- Ga-site Al with added H close to the a-HfO2/a-InGa3Zn2O8 interface, 3.0 Å from interface 1 on the amorphous InGa3Zn2O8 side: HSE (remark: one site in one model; shallow levels aren't counted) lowest-formation-energy charge state across the whole amorphous InGa3Zn2O8 band gap 1 e